Calculated properties

Formula, Symmetry, System, Theory, Remark, Result
O4TiZr2, Fmmm, -, r2SCAN+rVV10, -, optical reflectivity at a wavelength of 589 nm 61.17 %; refractive index n (λ = 589 nm) 2.432; refractive index n (λ = 193 nm) 2.121; Im(ñ) at 193 nm 0.407
Cu2ZnGeTe4, I-4, "Cd substituting for Cu (site 2 of 2), 10% Cd", DFT (PBEsol), -, optical reflectivity at a wavelength of 589 nm 36.32 %; refractive index n (λ = 589 nm) 3.669; Im(ñ) at 589 nm 1.117; refractive index n (λ = 193 nm) 1.353; Im(ñ) at 193 nm 2.234
Li4Rh2AlGa, P-4m2, -, DFT (PBEsol), -, optical reflectivity at a wavelength of 589 nm 68.37 %; refractive index n (λ = 589 nm) 1.646; Im(ñ) at 193 nm 1.116
AsAuBaPtSb, P4/nmm, -, r2SCAN meta-GGA, -, optical reflectivity at a wavelength of 589 nm 44.00 %; refractive index n (λ = 589 nm) 2.686; Im(ñ) at 589 nm 2.366; refractive index n (λ = 193 nm) 1.645; Im(ñ) at 193 nm 1.955
MoS3Se5W2Zr, Pm, -, rSCAN, -, optical reflectivity at a wavelength of 589 nm 34.84 %; refractive index n (λ = 589 nm) 3.777; refractive index n (λ = 193 nm) 1.875; Im(ñ) at 193 nm 2.158
ordered Li2RhAl0.25Ga0.75, P-43m, -, LAK, -, optical reflectivity at a wavelength of 589 nm 67.05 %; refractive index n (λ = 589 nm) 1.709; Im(ñ) at 589 nm 3.662; refractive index n (λ = 193 nm) 1.184; Im(ñ) at 193 nm 1.129
BiGaIn6, P4/mmm, -, DFT (PBEsol), -, optical reflectivity at a wavelength of 589 nm 85.72 %; refractive index n (λ = 589 nm) 1.568; Im(ñ) at 589 nm 6.109; refractive index n (λ = 193 nm) 0.138; Im(ñ) at 193 nm 1.931
Au4InSr, F-43m, "potassium-for-strontium substitution, dopant: K, 25%", r2SCAN meta-GGA, "doubtful: the k-mesh, or the interpolation on it, may be too coarse", optical reflectivity at a wavelength of 589 nm 65.78 %; refractive index n (λ = 589 nm) 2.127; Im(ñ) at 589 nm 3.884
ordered In0.5Al0.25Ga0.25Ag3, I4/mmm, -, TPSS, -, optical reflectivity at a wavelength of 589 nm 83.68 %; refractive index n (λ = 589 nm) 0.848; Im(ñ) at 589 nm 4.167; refractive index n (λ = 193 nm) 1.053; Im(ñ) at 193 nm 1.498
ordered Cu2ZnSi0.5Ge0.5S2Te2, Amm2, -, r2SCAN meta-GGA, -, optical reflectivity at a wavelength of 589 nm 28.65 %; refractive index n (λ = 589 nm) 3.184; Im(ñ) at 589 nm 0.586; refractive index n (λ = 193 nm) 2.152; Im(ñ) at 193 nm 1.915
TiMo3Ge8, Pm, -, r2SCAN meta-GGA, -, optical reflectivity at a wavelength of 589 nm 46.98 %; refractive index n (λ = 589 nm) 4.696; Im(ñ) at 589 nm 1.727; refractive index n (λ = 193 nm) 1.626; Im(ñ) at 193 nm 3.254
Cu4SnSiSe2Te4, Cm, -, r2SCAN meta-GGA, -, optical reflectivity at a wavelength of 589 nm 32.09 %; refractive index n (λ = 589 nm) 3.052; Im(ñ) at 589 nm 1.248; refractive index n (λ = 193 nm) 2.021; Im(ñ) at 193 nm 2.013
ordered In0.5Ga1.5B2As3Sb, P1, -, r2SCAN meta-GGA, -, optical reflectivity at a wavelength of 589 nm 37.11 %; refractive index n (λ = 589 nm) 4.081; Im(ñ) at 589 nm 0.374; refractive index n (λ = 193 nm) 1.379; Im(ñ) at 193 nm 2.844
ordered VSe0.5S0.5, Pmc2_1, -, SCAN, -, optical reflectivity at a wavelength of 589 nm 48.55 %; refractive index n (λ = 589 nm) 3.360; Im(ñ) at 589 nm 2.667; refractive index n (λ = 193 nm) 2.029; Im(ñ) at 193 nm 2.247
Co4Cr3Ge4Mn5, P-43m, -, r2SCAN meta-GGA, doubtful, optical reflectivity at a wavelength of 589 nm 55.60 %; refractive index n (λ = 589 nm) 3.372; Im(ñ) at 589 nm 3.356; refractive index n (λ = 193 nm) 1.828; Im(ñ) at 193 nm 1.875
Ta12OsRu3, I4/mmm, -, r2SCAN meta-GGA, -, optical reflectivity at a wavelength of 589 nm 54.44 %; refractive index n (λ = 589 nm) 3.439; Im(ñ) at 589 nm 3.238; refractive index n (λ = 193 nm) 1.768; Im(ñ) at 193 nm 3.066
Zr3Ti3GaBiSb, P-6, -, DFT (PBEsol), -, optical reflectivity at a wavelength of 589 nm 44.65 %; refractive index n (λ = 589 nm) 3.020; Im(ñ) at 589 nm 2.380; refractive index n (λ = 193 nm) 1.980; Im(ñ) at 193 nm 2.649
Ca2CdO3, P-3m1, "F substituting for O (next to 3 Ca and 3 Cd), 1 in 12", DFT (PBEsol), -, optical reflectivity at a wavelength of 589 nm 13.13 %; refractive index n (λ = 589 nm) 2.135; Im(ñ) at 589 nm 0.052; refractive index n (λ = 193 nm) 2.138; Im(ñ) at 193 nm 0.972
Cl4Hf2S3Te, Cm, -, HSE06+D3(BJ), -, optical reflectivity at a wavelength of 589 nm 18.55 %; refractive index n (λ = 589 nm) 2.513; Im(ñ) at 589 nm 0.000; refractive index n (λ = 193 nm) 2.006; Im(ñ) at 193 nm 1.177
As4BiPt4Sb3, R3, -, DFT (PBEsol), -, optical reflectivity at a wavelength of 589 nm 57.71 %; refractive index n (λ = 589 nm) 5.204; Im(ñ) at 589 nm 3.276; refractive index n (λ = 193 nm) 1.386; Im(ñ) at 193 nm 2.354
Al3CoPt2, P4/mmm, -, r2SCAN-L, -, optical reflectivity at a wavelength of 589 nm 46.94 %; refractive index n (λ = 589 nm) 2.943; Im(ñ) at 589 nm 2.576; refractive index n (λ = 193 nm) 2.129; Im(ñ) at 193 nm 2.149
P5Ti4, I4/m, -, TPSS, -, optical reflectivity at a wavelength of 589 nm 51.25 %; refractive index n (λ = 589 nm) 3.684; Im(ñ) at 589 nm 2.878; refractive index n (λ = 193 nm) 1.595; Im(ñ) at 193 nm 2.035
Ca3SiO, Pm-3m, -, DFT (PBEsol), -, optical reflectivity at a wavelength of 589 nm 40.24 %; refractive index n (λ = 589 nm) 3.747; Im(ñ) at 589 nm 1.596; refractive index n (λ = 193 nm) 1.114; Im(ñ) at 193 nm 1.562
copper thiophosphate (Cu3PS4), I-42m, "germanium-for-phosphorus substitution, substituted fraction x = 1/4", r2SCAN meta-GGA, -, optical reflectivity at a wavelength of 589 nm 28.16 %; refractive index n (λ = 589 nm) 3.082; Im(ñ) at 589 nm 0.705; refractive index n (λ = 193 nm) 2.285; Im(ñ) at 193 nm 1.521